Computed values

When Nd3Tl5 (space group Cmcm) is calculated with DFT (r2SCAN), the smallest thallium–thallium separation d_min is 3.13 Å and the shortest Nd–Tl bond length is 3.17 Å.
We ran hybrid DFT (HSE06) on SrLaO2(O2) (space group Cm) and found that its magnitude of the largest O magnetic moment within atomic spheres is 0.32 μB.
When BaPd5Si3 (space group Cmcm, #63) is calculated with DFT (r2SCAN), the real permittivity ε′ at 633 nm is -3.5 and the Im(ε) at 633 nm is 15.
When Ti2CrNi9 (space group P4/mmm, #123) is calculated with DFT (r2SCAN), the titanium 3d density of states at the Fermi energy per eV per titanium atom is 0.32, the chromium 3d density of states at the Fermi energy per eV per chromium atom is 2.88 and the nickel 3d density of states at the Fermi energy per eV per nickel atom is 0.50.